Calculations on Cu₄ZrS₄ (copper zirconium sulfide) (space group #121) with r2SCAN+rVV10 yield a net moment of 0.00 μB per atom.
With r2SCAN, we obtain for NiPdO₄ (nickel palladium oxide) (space group #13) a calculated band gap of 1.18 eV.